First-principles data

RbTi2HTe2 [P4/mmm]
functional: r2SCAN+rVV10
bulk modulus B: 42 GPa